First-principles data

compound, symmetry, theory, result
tetragonal Ba2AgPuO6, I4/m, r2SCAN shifted to the HSE06 gap, refractive index at 589 nm (E ⊥ c) 2.83; c-axis refractive index at 589 nm 2.69
monoclinic ordered Ga0.5Al0.5S, C2/c, r2SCAN+rVV10 shifted to the HSE06 gap, RI at 589 nm (vibration direction 19° from a) 2.61; RI at 589 nm (along b) 2.61; 589 nm refractive index for polarization 27° off the c-axis 2.69
tetragonal CsRb2CuO2, I4/mmm, r2SCAN+rVV10 shifted to the HSE06 gap, refractive index at 589 nm (E ⊥ c) 1.90; c-axis refractive index at 589 nm 1.87
rhombohedral ordered CaBr0.5Cl1.5, R-3m, r2SCAN+rVV10 shifted to the HSE06 gap, refractive index at 589 nm (E ⊥ c) 1.72; c-axis refractive index at 589 nm 1.69
monoclinic C9H12O3S, P21, r2SCAN+rVV10 shifted to the HSE06 gap, 589 nm refractive index for polarization 42° off the c-axis 1.65; RI at 589 nm (along b) 1.75; RI at 589 nm (vibration direction 43° from a) 1.81
orthorhombic Ba2SrTe3, Immm, r2SCAN+rVV10 shifted to the HSE06 gap, n_a(589 nm) 2.52; RI at 589 nm (along b) 2.52; c-axis refractive index at 589 nm 2.53
Rb2BaZn2S4, C2/m, r2SCAN+rVV10 shifted to the HSE06 gap, index of refraction at 589 nm almost perpendicular to the ab-plane 2.08; RI at 589 nm (along b) 2.13; RI at 589 nm (vibration direction 8° from a) 2.14
monoclinic K2LaYTe4, P2/m, r2SCAN shifted to the HSE06 gap with spin–orbit coupling, "RI (λ = 589 nm, ⊥ ab plane) 2.58; RI at 589 nm (along b) 2.89; n_a(589 nm) 2.90"